DFT results

Formula  Method  Remark  Result
Cu(111) on SrMoO4(112) (scheelite structure)  r²SCAN+rVV10  this method failed a lab check: a work of adhesion's change between two substrates  work of separation W_sep 0.72 J/m^2; Wad (capped at 2γ_metal) 0.72 J/m^2; angle of contact 128 °
BeO (11-20) grown on Ga3PO7 (11-20)  r²SCAN+rVV10 with HSE06 band edges  -  VBM of BeO relative to Ga3PO7 0.13 eV; CBM of BeO relative to Ga3PO7 4.26 eV